Simulation summary

| compound | space group | case | method | remark | result |
|---|---|---|---|---|---|
| an extra Sb atom in organosilicate glass (SiCOH) with two methyl groups to three Si | - | charge +2, Fermi level at mid-gap, mean over cells' lowest sites | HSE06 on r2SCAN geometries | not checked against measurements; the glass is a bond-switching model | formation energy with μ_Sb set to the energy of an isolated Sb atom 2.71 eV |
| cubic Ni3Si | Pm-3m | N_i defect, lowest-energy site, N coordinated by 6 Ni, relative to gas-phase N2 | RPBE on rescaled r2SCAN geometries | not checked against measurements | heat of solution without zero-point correction 2.23 eV; solution energy E_sol with r²SCAN ZPE 2.29 eV |
| FSG (SiOF) with 7 at.% F (modeled as Si36F8O68) | - | one Ne atom, lowest-energy site in one cell, centered 3.12 Å from the nearest atom of the pristine glass, shortest contact Ne–F 3.14 Å | r2SCAN on r2SCAN+rVV10 geometries | not checked against measurements; the glass is a bond-switching model | dissolution energy (referenced to the free gas, negative if favorable) -0.07 eV |
| an extra Ge atom in amorphous Ta4N5 | - | relaxed from the largest voids, mean over sites | r2SCAN | not checked against measurements; a learned potential made the glass; the glass settled further at some sites | E_sol (ref. bulk Ge) 1.11 eV |
| trigonal NTa2 | P-31m | Ag_Ta defect | optB86b-vdW on r2SCAN geometries | not checked against measurements | heat of solution of silver (references: bulk Ag and bulk Ta) 3.29 eV |
| Ir atom inserted into amorphous Si3N4 | - | +1 charge state, Fermi level at the middle of the gap, averaged over supercells using the most stable site in each | PBEsol on r2SCAN geometries | not checked against measurements; a learned potential made the glass; the guest binds to a flaw of the glass in some cells; this method may prefer other sites | E_sol (ref. bulk Ir) 2.70 eV; formation energy with μ_Ir set to the energy of an isolated Ir atom -5.67 eV |
| an extra Na atom in phosphosilicate glass with one P to eight Si | - | charge +1, Fermi level at mid-gap, mean over cells' lowest sites | HSE06 on r2SCAN geometries | not checked against measurements; the glass is a bond-switching model | formation energy with μ_Na set to the energy of an isolated Na atom -3.25 eV |
| cubic Nb | Im-3m | Si_i defect | RPBE on r2SCAN geometries | not checked against measurements | dissolution energy of Si, referenced to bulk Si 1.51 eV |
| cubic CoSi2 | Fm-3m | Mn_Si defect | RPBE on r2SCAN geometries | not checked against measurements | heat of solution of manganese (references: bulk Mn and bulk Si) 0.67 eV |
| CoAl | Pm-3m | F trapped at a vacancy of Al, F next to 4 Al and 1 Co, one Co atom moved from its own site to a site of Al, including the vacancy's formation, F taken from HF with release of H2, removed Al referred to the pure element | RPBE on rescaled r2SCAN geometries | not checked against measurements; run without spin, though r2SCAN would give the crystal moments; run without spin, though it lies lower with spin | heat of solution without zero-point correction 4.60 eV; solution energy E_sol with r²SCAN ZPE 4.52 eV |
| RuSi | Pm-3m | O trapped at a vacancy of Si, O next to 1 Si, including the vacancy's formation, O taken from H2O with release of H2, removed Si referred to the pure element | r2SCAN+rVV10 on rescaled r2SCAN geometries | not checked against measurements | heat of solution without zero-point correction 3.39 eV; solution energy E_sol with r²SCAN ZPE 3.17 eV |
| H12Si108 model of a-Si:H with 10% H | - | one HCl molecule, lowest-energy site in one cell, centered 2.38 Å from the nearest atom of the pristine glass, shortest contact H–Si 2.23 Å | PBE0-D3(BJ) on r2SCAN+rVV10 geometries | not checked against measurements; a learned potential made the glass; for the intact gas, which may also react with the glass | dissolution energy (referenced to the free gas, negative if favorable) -0.25 eV |